Simulation summary

rhombohedral Cu3Ni3C2 in R32, (1+1) SL by r²SCAN (remark: doubtful: the average over energy may be far from the value at the Fermi level itself, and can even change the other way) -> mean density of states in a window of roughly ±0.4 eV centred on E_F 0.346 states/eV per atom
tetragonal CuAgAlFeS4 in I-4, (1+1) SL by LDA (remark: not the ground state) -> mean density of states in a window of roughly ±0.4 eV centred on E_F 0.515 states/eV per atom, spin polarization near E_F -12.39 %, largest local magnetic moment (spin contribution) 3.057 μ_B
hexagonal BaRh3Pb2 in P6/mmm by GGA-PBEsol -> mean density of states in a window of roughly ±0.4 eV centred on E_F 0.506 states/eV per atom
cubic potassium cadmium fluoride by SevenNet-0 (machine-learned potential) -> enthalpy of formation -2.42 eV atom⁻¹
cubic MgCoNiIn in F-43m by PBEsol+SOC -> calculated electronic band gap 0.00 eV
orthorhombic ordered Sn0.5Ge0.5Se2 in P2221, (2+2) SL by HSE -> energy at which optical absorption first reaches 10 per micrometre 2.889 eV, reflectivity R(λ = 589 nm) 22.90 %, real part of the complex refractive index at 589 nm 2.835, k at 589 nm 0.000, real part of the complex refractive index at 193 nm 1.866, k at 193 nm 1.782
CoSnPb in P4/nbm, 2 + 2 superlattice by HSE -> mean density of states in a window of roughly ±0.4 eV centred on E_F 0.433 states/eV per atom
orthorhombic AlGaSSe2 in Imm2, (1+1) SL by RS-DDH -> calculated electronic band gap 3.21 eV
monoclinic K2BiSbS2Te2 in Pm, (1+1) SL by GGA-PBEsol (remark: doubtful) -> direction-averaged hole mass m_h (harmonic mean) 0.925 mₑ
monoclinic Sc2VPO8 in P2/c, (2+2) SL by r²SCAN -> cell volume per atom 11.1 Å³/atom
trigonal ordered HfS0.5Se1.25Te0.25 in P3m1 by rev-vdW-DF2 -> enthalpy of formation -1.37 eV atom⁻¹
SnAt2, sheet by HSE -> calculated minimum direct band gap 2.616 eV
tetragonal ZrTaV2GeSi in P4mm, (1+1) SL by LAK (remark: doubtful: it includes the strain energy of another functional's geometry) -> enthalpy of formation -0.61 eV atom⁻¹
NaAlTe2 in P-3m1 by GGA-PBEsol -> enthalpy of formation -0.62 eV atom⁻¹
orthorhombic Y2AlSn2 in Immm by HISS -> mean density of states in a window of roughly ±0.4 eV centred on E_F 0.410 states/eV per atom
Au4In4BiSb in P-3m1, 2 + 2 superlattice by GGA-PBEsol -> enthalpy of formation -0.11 eV atom⁻¹